Formula	Symmetry	Case	Theory	Remark	Result
free-standing (110) slab of tetragonal (P42/nmc) ZrO2 with 6 cation layers	-	orientation given for a 3.6 × 3.6 × 5.2 Å bulk cell, each surface carrying 2 adsorbed HCl per 26 Å²	one-shot HSE06 on r2SCAN+rVV10 orbitals and geometries	not checked against measurements; it may have no barrier to the lower form; sensitive to the arrangement of H; only metastable; the k-mesh can miss a band edge	average ionization potential of the two surfaces 8.77 eV; mean electron affinity of the two faces 3.79 eV; computed bandgap energy (counting any surface states) 4.97 eV
low-density amorphous InGaZnO4 (5.53 g/cm³)	-	O atom (bonded to 1 Ga and 2 Zn; 2.78 Å from the defect) at an O vacancy (charge 0; the missing O was bonded to 1 In and 2 Ga; nearest metals Ga at 1.5 Å, In at 1.7 Å, Ga at 2.5 Å, Zn at 3.3 Å and In at 3.4 Å)	r2SCAN meta-GGA	not checked against measurements; a learned potential made the glass; with the core hole its sign may differ	ΔE_B(O 1s, initial state) with respect to the pristine-film O average -0.53 eV; ΔE_B(O 1s, initial state) with respect to the same site in the defect-free cell -0.43 eV
scission of surface-bound CCCC into surface-bound CCC and a carbon adatom on Rh(111)	-	-	rev-vdW-DF2	this method missed its lab check	activation barrier relative to the adsorbed reactant 1.21 eV
defect complex of an oxygen vacancy and an added nitrogen atom near the a-HfO2/a-InGa3Zn2O8 heterointerface	-	2.5 Å from interface 1 on the amorphous InGa3Zn2O8 side	HISS	one site in one model; includes a wider rearrangement of the stack; its depth differs with its charge; the same calculation in HSE06 missed its lab check	E_t − E_v (+4/0), a-InGa3Zn2O8 2.80 eV
gas-phase reaction BH2(OtBu) → BH + tBuOH	-	-	transition-state theory on PBE0-D3(BJ)	not checked against measurements; the saddle lies below the separated products	log10(k∞/s⁻¹) at 200 °C -38.5; log10(k∞/s⁻¹) at 300 °C -28.7; log10(k∞/s⁻¹) at 400 °C -21.7
H-transfer step from adsorbed BH2F to the Mo(111) surface, BH2F* → BHF* + H*	-	-	RPBE//rev-vdW-DF2	-	activation barrier relative to the adsorbed reactant 0.21 eV; TS energy vs. gas-phase reactant -1.10 eV
anatase TiO2 supercell of 8 formula units with 1 La substituting for Ti and 1 F for O	-	lowest in energy of the configurations sampled, Cm structure relaxed to zero stress, undistorted anatase axes a ≤ b	DFT-LDA	not checked against measurements; functionals give different space groups; includes local shifts around the defects	mean polar off-centring of titanium along the a axis 0.030 Å; polar displacement parallel to b averaged over titanium sites 0.000 Å; avg. Ti polar shift ∥ c 0.070 Å
the gas-phase dissociative ionization e⁻ + MoCl3 → MoCl2 + Cl⁺ + 2 e⁻	-	-	B2GP-PLYP-D3(BJ)//ωB97X-D3(BJ)	not checked against measurements	0 K thermochemical limit for the reaction 16.88 eV
formation of rearranged Si(CF3)⁺ from Si(CF3)2 by electron impact in the gas phase (other products: CF3 + 2e⁻)	-	-	B2GP-PLYP-D3(BJ)//ωB97X-D3(BJ)	not checked against measurements	0 K thermochemical limit for the reaction 9.41 eV
the reaction Ru(MeCp)2* → Ru(cyclo[C(CH2)CHCHCHCH])(MeCp)* + H* on Ru(0001)	-	-	harmonic transition-state theory on rev-vdW-DF2	this method missed its lab check on barriers	log10 of the forward rate coefficient in s⁻¹ at 200 °C 9.8; log10 of the forward rate coefficient in s⁻¹ at 300 °C 10.5; log10 of the forward rate coefficient in s⁻¹ at 400 °C 10.9; log₁₀(k_−1/s⁻¹), reverse step, per site with θ = 1 for each reacting adsorbate, T = 300 °C -7.2; log10 of the reaction probability per gas-surface collision at 300 °C 0.0
β-Si3N4(0001) functionalized with NH2 at 6.0/nm² and NH at 6.0/nm²	-	band of the rock of CH3 bonded to Si (the 2nd highest in wavenumber of 3 such; one mode per cell) at the reacting site after the step N-H* + SiMe3Cl → N-SiMe2Cl* + CH4, supercell cross-section 1.5 nm²	DFT (PBEsol)	not checked against measurements; the product may have lower forms	out-of-plane IR intensity per cell 9.6 km/mol
gaseous TaHCl4	-	name: tetrachlorohydridotantalum	ωB97X-D3(BJ)	-	Ta–H distance 1.725 Å; shortest center-to-ligand Ta-Cl distance 2.266 Å; maximum centre-to-ligand Ta–Cl distance 2.295 Å; smallest Cl–Ta–Cl valence angle 95 deg; widest Cl–Ta–Cl angle 158 deg; minimum Cl-Ta-H angle 79 deg
dissociation of H from adsorbed SiH3OC(CF3)(CHC(CF3)(O)), leaving SiH2OC(CF3)(CHC(CF3)(O))* with H* also adsorbed, at Ir(211)	-	-	r2SCAN+rVV10//rev-vdW-DF2	the same calculation in rev-vdW-DF2 missed its lab check; it probably has a faster way to split; the saddle is mainly another motion than the bond's breaking	activation barrier relative to the adsorbed reactant 0.04 eV; TS energy vs. gas-phase reactant -3.24 eV
splitting of the silicon model compound Si(OH)3-SiH3 at the Si-Si bond by HF in water	-	4 extra explicit H2O, [etchant] = 1 M, associative pathway	ωB97M-V/SMD//B3LYP-D4	this method missed its lab check; the change with temperature is unreliable	overall free-energy barrier ΔG‡ (80 °C, largest climb from the reactants or any earlier minimum) 76.2 kJ/mol; log10(k_Eyring/s⁻¹) per bond at 80 °C with 1 mol/L etchant 1.6
wurtzite GaN with Ca on 8.33% of the cation sites and Hf on 8.33% of the cation sites	-	(0001) film at 0% biaxial strain, one quasi-random Ga40Ca4Hf4N48 cell	r2SCAN+rVV10	-	ECN of Ga 3.9; average bond distance of Ga to its bonded neighbors 1.953 Å; ECN of Ca 4.0; average bond distance of Ca to its bonded neighbors 2.264 Å; ECN of Hf 4.1; average bond distance of Hf to its bonded neighbors 2.057 Å
hexagonal SrNi3Ge2 (strontium nickel germanide)	P6_3/mmc	(11-20) single crystal, transport along [1-100], fully diffuse surface scattering (p = 0)	r2SCAN + a Boltzmann size-effect model	not checked against measurements; its bulk resistivity comes from a calculation that missed its lab check	line resistivity at 295 K (5 nm CD, aspect ratio 1) 18.8 μΩ·cm; line resistivity at 295 K (10 nm CD, aspect ratio 1) 13.7 μΩ·cm; line resistivity at 295 K (20 nm CD, aspect ratio 1) 11.1 μΩ·cm